| Crystal | Space group | Theory | Result | experimental value |
|---|---|---|---|---|
| NaInO | Cmcm, #63 | r²SCAN | density 4.99 g/cm³; energy above competing phases 59 meV/atom; cohesive energy 3.39 eV/atom; states at Fermi level 0.10 per eV per atom | - |
| Ag2Zn(CO3)2 | R-3 | HSE06 | calculated band gap 3.18 eV | - |
| γ-TeO2 | P212121, #19 | r²SCAN | shear modulus 29 GPa; Young's modulus 65 GPa | TeO2 (P41212): Young's modulus 45 GPa; TeO2 (tetragonal, P41212): shear modulus 18.99 GPa (298 K, Hill average from single-crystal constants, ultrasonic pulse) |
| ordered Sr0.5Ca0.5AlSiN3 | P1, #1 | HSE06 | calculated least direct gap 4.63 eV | - |